Calculated properties

crystal	space group	method	remark	E_rel (reference: Pm ordering, 44% unlike pairs) [meV atom⁻¹]
AsIn₂P	Pm	TPSS	doubtful: it includes the strain energy of another functional's geometry	-0.381
AlGaP₂	Pmm2	r²SCAN	doubtful: it includes the strain energy of another functional's geometry	1.072
Ge₄SSe₂Te	Cm	LDA	doubtful: it includes the strain energy of another functional's geometry	1.250